Compound & Symmetry & Case & Theory & Remark & Result & measured \\
\hline
ferroelectric LiNbO₃ & R3c & neutral Nb vacancy defect, calculated in a cell of 40 atoms & r²SCAN & - & net spin moment of the cell 5 μB; largest spin moment on one atom 0.875 μB & - \\
beta-Si₃N₄ & - & C incorporated on the N sublattice (site 2 of 2), 12.5% C doping & rSCAN & doubtful & net spin moment of the cell 0.111 μB; largest spin moment on one atom 0.056 μB & - \\
Bi₂Te₃ (bismuth telluride) & R3̄m & isolated sheet, 2 monolayers & PBE+rVV10L & - & ionization potential 5.08 eV & Bi2Te3 (R-3m): ionisation energy = 5.3 eV (photoemission threshold) \\
zinc-blende GaP & F-43m & - & PBEsol & - & lattice constant a 5.435 Å & a = 5.445 Å (sphalerite) \\
hcp Pd(0001) & - & film thickness 9.1 Å & PBE & - & work function 5.27 eV & Pd (fcc, Fm-3m): work function = 4.97 eV (photoelectric) \\
hexagonal perovskite CsMgCl₃(112̄0) & - & film thickness 11.2 Å & PBE & - & electron affinity 2.19 eV & - \\
HfSiO4 & I41/amd & (110) surface, 7.0 Å film & PBEsol & - & electron affinity 3.59 eV & - \\
beta-GaAlO₃(100) & - & film thickness 5.9 Å & PBEsol & - & surface energy 0.52 J/m² & - \\
W2MoReS8 & Pm & - & rev-vdW-DF2 & - & volume 17.7 Å³ per atom & - \\
Mg-Au-Pb-Sn compound MgAu₂PbSn₂ & R3m & - & PBEsol & - & bulk modulus 70 GPa & - \\
ordered In₀.₅Ga₀.₅N & P3m1 & neutral Ga vacancy defect (site 2 of 2), 32-atom supercell, +2.4% in-plane biaxial strain, (0001)-oriented in the ordered crystal's frame & PBEsol & - & net spin moment of the cell 2.996 μB; largest spin moment on one atom 0.451 μB & - \\
rutile SnO₂(100) & - & film thickness 9.7 Å & RPBE+D3 & - & electron affinity 6.45 eV & SnO2 (P42/mnm): electron affinity = 4.5 eV \\
ordered Sn₀.₂₅Si₀.₁₂₅Ge₀.₆₂₅ & Cm & - & r²SCAN & doubtful: it includes the strain energy of another functional's geometry & energy of mixing from SnSi3 and SnGe3 in the R3m structure 1.082 meV/atom & - \\
L10 NiFe(110) & P4/mmm & film thickness 3.5 Å & PBEsol & - & net moment 1.78 μB per atom & - \\
HfTiO4 & P-421m & - & MACE-MPA-0 (machine-learned potential) & - & volume 11.7 Å³ per atom & - \\
NbSnS₂ (niobium tin sulfide) & P6₃/mmc & neutral Sn-on-Nb antisite, calculated in a cell of 32 atoms & PBE & - & density of states within about 0.4 eV of the Fermi level 0.395 states/eV per atom & - \\
Ti₂NbN₃ (titanium niobium nitride) & I4/mmm & Mo incorporated on the Nb sublattice, sublattice concentration 1/5 & PET-MAD-S 1.6 (machine-learned potential) & - & substitution energy 1.76 eV & - \\
In₃NPAs(112̄0) & P3m1 & film thickness 6.0 Å & PBEsol & - & mean distance to the nearest neighbour 2.343 Å; distance between the film's outermost nuclei 4.898 Å; shortest distance between two atoms 2.077 Å & - \\
TaWMo3 & Cm & (010) surface, 4.5 Å film & PBEsol & - & mean distance to the nearest neighbour 2.557 Å; distance between the film's outermost nuclei 2.376 Å; shortest distance between two atoms 2.532 Å & - \\
Fe-Co-Ni-Al compound FeCoNiAl & P4mm & (110) surface, film thickness 8.1 Å & PBE & - & net moment 1.07 μB per atom & - \\
rutile IrO₂ & - & neutral Ir vacancy defect, calculated in a cell of 24 atoms & PBE & - & density of states within about 0.4 eV of the Fermi level 0.543 states/eV per atom & - \\
HfZrTiN₃ (hafnium zirconium titanium nitride) & I4mm & neutral N vacancy defect (next to 4 Hf, 1 Ti and 1 Zr), calculated in a cell of 30 atoms & PBE & - & density of states within about 0.4 eV of the Fermi level 0.395 states/eV per atom & - \\
Co-Pd compound Co₂Pd & Immm & (001) surface, film thickness 7.9 Å & PET-OMat-S (machine-learned potential) & - & surface energy 2.51 J/m² & - \\
ordered GaP₀.₈₇₅Sb₀.₁₂₅ & Cm & - & SevenNet-0 (machine-learned potential) & - & volume 21.7 Å³ per atom & - \\
Sn₃S₂Se₄ & C2/m & - & PBE+D3(BJ) & - & energy of formation -0.42 eV per atom & - \\
beta-MoSi₂ & - & Ga incorporated on the Si sublattice, sublattice concentration 1/18 & PET-MAD-S 1.6 (machine-learned potential) & - & substitution energy 0.06 eV & - \\
NiCo₂Ge₂ (nickel cobalt germanide) & P3m1 & (112̄0) surface, film thickness 5.7 Å & PET-OMat-S (machine-learned potential) & - & surface energy 1.36 J/m² & - \\
RhNiAl2 & P4/mmm & (110) surface, 6.3 Å film & LDA & - & density of states within about 0.2 eV of the Fermi level 0.487 states/eV per atom & - \\
YCI & C2/m & - & r²SCAN & - & density of states within about 0.2 eV of the Fermi level 0.293 states/eV per atom & - \\
ordered InP₀.₅As₀.₅ & R3m & neutral In interstitial, 32-atom supercell, referenced to the pure elements & PBEsol & doubtful & defect formation energy 2.73 eV & - \\
Ca₂PbTiO₆ (calcium lead titanium oxide) & I4/m & - & PBEsol & - & lattice constant a 5.544 Å; lattice constant c 8.088 Å; density 5.762 g/cm³; mean distance to the nearest neighbour 2.059 Å; mean distance from Ca to its 8 nearest neighbours 2.607 Å & - \\
LaBi2FeO6 & R3 & neutral Fe-on-Bi antisite (site 1 of 2), 30-atom cell & HSE06 & - & computed widest gap near the Fermi level 2.198 eV; computed gap between filled and empty levels 2.198 eV; net spin moment of the cell 20 μB; largest spin moment on one atom 4.207 μB & - \\